[HSE06 on r2SCAN geometries] Rh atom inserted into amorphous Si2N2O, mean over cells' lowest sites (remark: not checked against measurements; a learned potential made the glass; the guest binds to a flaw of the glass in some cells; inside a band): (2+/3+) triple donor level above the valence band = -0.67 eV
[HSE06 on r2SCAN geometries] MgZnO2(Pmc21):Hf_Mg 6.25%, 1.3×10²¹ cm⁻³, ordered alloy, periodic array of neutral dopants, at the undoped r2SCAN lattice, no spin-orbit coupling (remark: this method missed its lab check): BM shift (undoped host, RBA, same electron density n) = 1.617 eV, optical mass m_opt of the unperturbed host bands filled to the same electron concentration = 0.575 m_0, unscreened plasma frequency ħω_p (rigid-band model of the undoped host, same electron density) = 2.52 eV
[r2SCAN] dimolybdenum carbide (Mo2C) (Pbcn), iron at the molybdenum position: q_Bader(Fe) = 0.66 e, magnetic moment on the Fe atom = 2.78 Bohr magnetons, trace of the relaxation volume tensor = -2.6 Å³, shortest iron-carbon distance = 2.04 Å
[r2SCAN molecular dynamics] fluorinated rutile SnO2(110), with 4.7 terminal F and 4.7 bridging F per nm², recoil ejection of O from the surface, kick along the outward normal to the O atom, which has 3 O-Sn bonds to the surface and lies 2.02 Å below the highest atom, 1.29 nm² cell at 0 K, one trajectory after a recoil of 9.171 eV: attractive force drawing O back to the surface after 71.14 fs = 0.16 eV/Å
[r2SCAN] Al7BN8 (Cm), erbium at the boron position, an ordered alloy: non-4f unpaired-electron count for net charge +1 = 1, non-4f unpaired-electron count for net charge 0 = 0.0
[r2SCAN] amorphous 3:1:2 indium-gallium-zinc oxide, In atom (neighbours O at 2.13, 2.20, 2.23 and 2.27 Å; H at 1.79 Å; nearest metal Ga at 2.97 Å; 1.79 Å from the defect) at an O vacancy with one H 2.7 Å away (charge 0; as H on metal; the missing O was bonded to 1 In, 1 Ga and 2 Zn; the metals nearest to the vacant site are Ga at 1.7 Å, In at 2.0 Å, Zn at 2.8 Å, Zn at 3.0 Å and Zn at 3.0 Å) (remark: a learned potential made the glass; it may ionize in a larger cell; this form is never the stable one in HSE06): integrated s spin density within the atom's PAW sphere = 0.014 electrons, on-site p spin magnetisation within the PAW radius = 0.053 electrons, l = 2 spin population in the atom's PAW augmentation sphere = 0.015 electrons
[r2SCAN] amorphous In-Ga-Zn oxide (In:Ga:Zn = 5:1:6), O atom (neighbours Zn at 1.97 Å (which has 4 O), Zn at 1.97 Å (4 O), Zn at 2.03 Å (5 O), In at 2.26 Å (6 O); 3.99 Å from the defect) at an O vacancy holding one H (charge -1; as H on metal; the missing O was bonded to 4 In; nearest metals In at 1.5 Å, In at 2.1 Å, In at 2.2 Å, In at 2.5 Å and Zn at 3.7 Å) (remark: such values missed their lab check; a learned potential made the glass; it may ionize in a larger cell; metals trap two of the electrons, and in HSE06 such forms are almost never as stable as charge +1; the sign means little, as η is near 1): C_Q(¹⁷O) = -1.83 MHz, quadrupole asymmetry parameter η = 0.98
[r2SCAN] amorphous 3:1:1 indium-gallium-zinc oxide, O atom (neighbours Ga at 1.84 Å (which has 4 O), Ga at 1.86 Å (4 O), In at 2.13 Å (5 O); 2.41 Å from the defect) at an O vacancy (charge +2; the missing O was bonded to 2 In and 1 Ga; nearest metals Ga at 2.1 Å, In at 2.2 Å, In at 2.3 Å, In at 3.1 Å and Zn at 3.4 Å) (remark: not checked against measurements; a learned potential made the glass; without the cell's charged background, about 0.2 eV higher per unit of positive charge; with the core hole its sign may differ): initial-state ΔBE(O 1s) vs. the O mean in the defect-free film = 0.34 eV, O 1s binding energy shift without final-state effects, relative to the same atom in the absence of the defect = 0.68 eV
[r2SCAN on HSE06 geometries] corundum (aluminum oxide), iridium at the aluminum position, charge +1, spin 1/2, about C3 symmetry, nucleus: O with 3 Al at 1.85 to 2.01 Å and 1 Ir at 1.97 Å, 1.97 Å from the atom with the most spin, mean of 3 alike: ¹⁷O CQ = -4.77 MHz, N↑ − N↓ in the atom's Voronoi cell = 0.059 electrons
[r2SCAN+rVV10 on rescaled rev-vdW-DF2 geometries] fluorine outdiffusion at the niobium (110) surface, 1.6 F atoms/nm², from its most stable site up to 2.15 Å deep to that on the surface (remark: not checked against measurements): effective barrier for the overall process, ZPE not included = 0.32 eV
[PBEsol on HSE06 geometries] (001) silicon with HfO2 over an interlayer of SiO2, Si dangling bond (backed by two Si and one O) with P in place of the Si (charge 0; 0.4 Å into the Si from the Si/SiO2 interface at the channel's lower face; nearest its centre are P at 0.0 Å, O at 1.6 Å and Si at 2.3 Å) in a stack (remark: atoms' shifts narrowly missed their lab check; one small model of the interface): initial-state O 1s XPS shift produced by the defect at a single atomic site 1.6 Å from its center = 0.41 eV, defect-induced Si 2p BE shift without final-state effects (mean of 2 atoms 2.3 Å from the defect center) = 0.28 eV, initial-state Si 2p XPS shift produced by the defect at a single atomic site 3.2 Å from its center = 0.11 eV, defect-induced Si 2p BE shift without final-state effects (mean of 2 atoms 3.8 Å from the defect center) = -0.01 eV, defect-induced Si 2p BE shift without final-state effects (mean of 2 atoms 3.9 Å from the defect center, lower signed value of the 2 site types there) = 0.00 eV, defect-induced Si 2p core-level binding energy shift (initial-state approximation, single atom at 3.9 Å from the defect centre, higher-valued of 2 groups there) = 0.04 eV
[PBEsol ΔSCF on r2SCAN+rVV10 geometries] Ru(0001), with a quarter layer of O in hcp hollows (2×2), Br atom (bonded to 3 Ru of the surface) of reacted TiBr4 (split into Br3Ti (on O and Ru) and Br (on Ru)), coverage 0.99 per nm² (remark: its lab check passed, but had no case like this; other products may be lower): Br 3d5/2 BE (vs. EF, one-point calibration to experiment) = 69.27 eV